DFT results

mercury beryllium telluride (HgBeTe2) (I-42d), carriers: holes / full matrix elements in PBEsol, on HSE06's bands / hole mobility from full matrix elements 160 cm²/(V s)
zinc-blende GaP, carriers: holes / full matrix elements in PBEsol, on HSE06's bands / hole mobility from full matrix elements 260 cm²/(V s)